YAg in Pm-3m was studied in PBEsol, where its density of states within about 0.4 eV of the Fermi level equals 0.833 states/eV per atom.

Be substituting for Fe in L12 Fe<sub>3</sub>Ga in #221 (4.17% Be-doped) was studied in PBEsol, where its density of states within about 0.4 eV of the Fermi level equals 0.656 states/eV per atom, its spin polarisation near the Fermi level equals -26.87 %, its net spin moment of the cell equals 51.54 μB and its largest spin moment on one atom equals 2.367 μB.

Within HSE12s, P substituting for As (next to 2 As and 8 V) in V<sub>5</sub>As<sub>3</sub> in #15 (substitution level 1/12) is found to have a density of states within about 0.4 eV of the Fermi level of 0.446 states/eV per atom.

Within r2SCAN+rVV10, S substituting for N (site 1 of 5) in Hf<sub>4</sub>Cr<sub>3</sub>C<sub>2</sub>N<sub>5</sub> in #160 (20% S-doped) is found to have a density of states within about 0.4 eV of the Fermi level of 0.398 states/eV per atom, a spin polarisation near the Fermi level of 31.33 %, a net spin moment of the cell of 7.702 μB and a largest spin moment on one atom of 2.594 μB.

Within MS-PBEl, Co substituting for Ni in ZrNiB<sub>4</sub> in #65 (substitution level 1/4) is found to have a density of states within about 0.4 eV of the Fermi level of 0.303 states/eV per atom.

Within HSE06, TiV<sub>3</sub>C<sub>2</sub>P<sub>2</sub> in #156 (remark: doubtful: the average over energy may be far from the value at the Fermi level itself, and can even change the other way) is found to have a density of states within about 0.4 eV of the Fermi level of 0.284 states/eV per atom.

Within PBEsol, UPdCu<sub>4</sub> in #216 (remark: doubtful: the average over energy may be far from the value at the Fermi level itself, and can even change the other way) is found to have a density of states within about 0.4 eV of the Fermi level of 1.979 states/eV per atom.

HfTiGe4 in C2/m was studied in PBEsol, where its density of states within about 0.4 eV of the Fermi level equals 0.605 states/eV per atom.

A neutral Al vacancy (site 2 of 4) in In3Al4P4Sb3 in R3m (42-atom cell) was studied in PBEsol, where its density of states within about 0.4 eV of the Fermi level equals 0.198 states/eV per atom.

Zr<sub>3</sub>NbS<sub>8</sub> in #166 was studied in MS-B86bl, where its density of states within about 0.4 eV of the Fermi level equals 0.350 states/eV per atom.

Within r2SCAN+SOC, a neutral interstitial Kr atom in Y<sub>5</sub>TeSe<sub>5</sub> in #2 (33-atom host supercell) is found to have a density of states within about 0.4 eV of the Fermi level of 0.331 states/eV per atom.

A neutral interstitial C atom in Ni<sub>9</sub>Ga<sub>2</sub>As in #123 (48-atom host supercell) was studied in optPBE-vdW, where its density of states within about 0.4 eV of the Fermi level equals 0.760 states/eV per atom, its net spin moment of the cell equals 0.000 μB and its largest spin moment on one atom equals 0.000 μB.

Neutral vanadium on the La site in LaVO<sub>3</sub> (lanthanum vanadite) in #167 (30-atom host supercell) was studied in r2SCAN-L (remark: not the ground state), where its density of states within about 0.4 eV of the Fermi level equals 0.472 states/eV per atom, its spin polarisation near the Fermi level equals 99.75 %, its net spin moment of the cell equals 14 μB and its largest spin moment on one atom equals 2.304 μB.

Within r2SCAN-L, neutral Y on the Au site (site 2 of 2) in YPtAu<sub>2</sub> in #119 (36-atom host supercell) is found to have a density of states within about 0.4 eV of the Fermi level of 0.376 states/eV per atom.

Within optB88-vdW, Ru5PtAg4Cu4 in P-1 is found to have a density of states within about 0.4 eV of the Fermi level of 0.864 states/eV per atom.

Sc substituting for Ti in Zr<sub>2</sub>TiGa<sub>2</sub> in #12 (substitution level 1/7) was studied in HSE06, where its density of states within about 0.4 eV of the Fermi level equals 0.598 states/eV per atom.